[DFT (PBEsol)] Ba2ZrSnO6 in P4/mmm, tetragonal: bulk modulus = 159 GPa